Simulation summary

[r2SCANh] B2 H3 In1 O14 Zn8 (C2, No. 5): formation energy = -1.65 eV/atom
[r²SCAN] C5 Hf5 Nb1 (C2/m, No. 12): volume = 13.3 Å³/atom